Calculated properties

crystal	symmetry	method	remark	magnetic moment [μB/atom]
rodolicoite (FePO₄)	-	r2SCAN+U	-	0.0
ScMn₆Sn₆	P6/mmm	PBE	-	1.0
Dy₂CoTiO₆	P2₁/c	r2SCAN	4f moments left out	0.0
Sr₂Ca₃Mn₃O₁₂	I4mm	r2SCAN	the magnetic order is undecided	0.4
Cs₂PbAs₂	Ibam	r2SCAN+rVV10	-	0.0
ordered Mg₀.₅Cd₀.₅SiAs₂	I4̄	HSEsol	-	0.0
LaAuCd₂	Cmcm	r2SCAN	-	0.0
O3-type NaCrS2	R-3m	PBE	-	0.0
Cs₂NaBr₃	Pmmm	r2SCAN+rVV10	-	0.0
YUO₄	Fddd	PBE	-	0.2
Fe₅Be₂P	Ima2	r2SCAN	-	1.4
Sc₆NiSnTe	P6̄	PBE	-	0.1
LiEu₂Cd	I4/mmm	r2SCAN	-	0.0
CsSn	I4₁/a	r2SCAN	-	0.0
SO₂Cl₂	Fdd2	rev-vdW-DF2	-	0.0
VCl₂	Pnnm	r2SCAN	-	0.0
K₃HgI₅	Cmc2₁	r2SCAN+rVV10	-	0.0
NbVP₂S₆	C2	r2SCAN+rVV10	-	0.0
PbHfO3	C2/m	r2SCAN	-	0.0
BaMnCoAs₂	P4/mmm	r2SCAN	-	0.1
NaCaMoN3	Cc	PBE	-	0.0
Ba₃Fe₂ReO₉	P6₃/mmc	r2SCAN	the magnetic order is undecided	0.0
NiCrF₅	Immm	r2SCAN+U	-	0.0
Sr₂FeO₃Br	P4/nmm	r2SCAN+U	-	0.0
PbBr2	P-62m	r2SCAN	-	0.0
Ba₂ThO₄	C2/m	r2SCAN	-	0.0
La₅SbSe₄	I4/mmm	PBE	-	0.0
FeRuO4	I41md	r2SCAN	-	0.0
NbGaAl₂	I4̄m2	r2SCAN	-	0.0
NaNi2P	P63/mmc	r2SCAN	-	0.0
fluorite-type GdH₂	-	r2SCAN	-	0.0
Li₂Cu₄AlSi	P4/mmm	r2SCAN	-	0.0